DFT results

- orthorhombic Ta6MoRh (Cmmm, #65): PET-MAD-S 1.6 (machine-learned potential) volume 17 Å³/atom
- orthorhombic In3Ni2 (Immm, #71): GGA-PBEsol (remark: without LO-TO splitting) highest zone-center phonon 227 cm-1